Calculations on FeBi2O6 in Pnnm with DFT (r2SCAN) yield a computed electronic band gap of 0.00 eV. With DFT (r2SCAN), we obtain for CaCuO2 in Cmmm (+0.5% uniaxial strain along [001]) a first-shell O bond distance (max.) of 1.951 Å and an average transverse strain of -0.035 %. Calculations on C2Cl4N3P in Cmcm (-2% uniaxial strain along [001]) with PET-OMat-S+D3(BJ) (machine-learned potential) yield an E(ε) − E(0) of 0.666 meV per atom and a longitudinal stress in uniaxial tension (+) or compression (−) of -0.601 GPa. With MS1, we obtain for C12H4I4Se2S4 in P-1 (remark: doubtful: it includes the strain energy of another functional's geometry) an E_form of 0.29 eV/atom. With DFT (LDA), we obtain for lanthanum yttrium oxide in Imma (remark: doubtful: it includes the strain energy of another functional's geometry) an E_form of -3.79 eV/atom. With hybrid DFT (HSE06), we obtain for TiVMn2S8 in P-1 (P-1 ordered phase, 33% dissimilar pairs) a N(E) within ~0.4 eV of E_F of 0.081 states/eV per atom, a near-E_F spin polarization of 72.09 % and a largest on-site spin moment of 3.376 μB. Calculations on CoCu2 in P-3m1 (+3% (0001) biaxial strain, out-of-plane dimension fixed) with DFT (r2SCAN) yield a N(E) within ~0.2 eV of E_F of 0.587 states/eV per atom, a ⟨v_F⟩ of 4.995 10⁵ m/s, a near-E_F spin polarization of -53.15 % and a largest on-site spin moment of 2.007 μB. With RS-DDH+SOC, we obtain for PZO in Amm2 (sheared by +3% between the [100] and [010] axes) a computed direct band gap of 3.969 eV. Calculations on Ti6Ge2Pt in P-62m (on the lattice of Ti6Ge2Si) with DFT (r2SCAN) yield a N(E) within ~0.2 eV of E_F of 1.188 states/eV per atom, a Hill-averaged shear modulus G_H of 60.06 GPa, an aggregate Young's modulus Y (VRH) of 160.2 GPa, a C11 of 259.1 GPa, a C12 of 129.3 GPa and a C13 of 139.2 GPa. In experiments on SnO2 (P42/mnm), the band gap is 3.62 eV (300 K). With hybrid DFT (HSE06), we obtain for tin dioxide in Fd-3m a computed direct band gap of 3.635 eV. With r2SCAN+rVV10+SOC, we obtain for C3HClTe3 in P21/c a m_e* of 1.54 mₑ. Calculations on diiron silicide in P-62m with mBEEF yield a N(E) within ~0.2 eV of E_F of 0.408 states/eV per atom, a near-E_F spin polarization of -62.11 % and a largest on-site spin moment of 2.492 μB. With DFT (r2SCAN), we obtain for Nb4W3Mo2 in P-3m1 a volume per atom of 16.7 A^3/atom. With DFT-PBEsol, we obtain for VNi6Si in P4/mmm a lowest zone-center optical phonon frequency (negative if imaginary) of 152.5 1/cm. Calculations on C6H10S2 in P2_1/c (-0.75% (001) biaxial strain) with rVV10 yield a direction-averaged hole mass m_h (harmonic mean) of 1.270 mₑ, an E(ε) − E(0) of 0.118 meV per atom and an average in-plane stress (σ_xx + σ_yy)/2 (tensile > 0) of -0.172 GPa. Calculations on NbAl5 in R32 with DFT-PBEsol yield a C33 of 269.4 GPa, a C44 of 93.98 GPa, a ν_H of 0.196, a longitudinal acoustic velocity (polycrystalline average) of 7.563 km/s, a polycrystalline transverse sound velocity of 4.651 km/s and a Debye temperature from elastic constants of 605.7 K.